binary-encounter-Bethe (BEB) theory on G0W0 levels//ωB97X-D3(BJ) gives gaseous IrF5 (name: iridium pentafluoride) (remark: not checked against measurements) a total ionization cross section at an incident electron energy of 200 eV of 9.91 Å², a total ionization cross section at an incident electron energy of 500 eV of 6.59 Å² and a total ionization cross section at an incident electron energy of 1000 eV of 4.21 Å².
binary-encounter-Bethe (BEB) theory on G0W0 levels//ωB97X-D3(BJ) gives gaseous SnH3F (name: fluorotrihydridotin) (remark: not checked against measurements) a total ionization cross section at an incident electron energy of 200 eV of 4.64 Å², a total ionization cross section at an incident electron energy of 500 eV of 2.77 Å² and a total ionization cross section at an incident electron energy of 1000 eV of 1.69 Å².
binary-encounter-Bethe (BEB) theory on G0W0 levels//ωB97X-D3(BJ) predicts that gaseous NbF4Cl (name: chlorotetrafluoroniobium) (remark: not checked against measurements) has a total ionization cross section at an incident electron energy of 200 eV of 10.1 Å², a total ionization cross section at an incident electron energy of 500 eV of 6.50 Å² and a total ionization cross section at an incident electron energy of 1000 eV of 4.10 Å².
binary-encounter-Bethe (BEB) theory on G0W0 levels//ωB97X-D3(BJ) gives gaseous TaF5(OH2) (name: aquapentafluorotantalum) (remark: not checked against measurements) a total ionization cross section at an incident electron energy of 200 eV of 11.0 Å², a total ionization cross section at an incident electron energy of 500 eV of 7.28 Å² and a total ionization cross section at an incident electron energy of 1000 eV of 4.64 Å².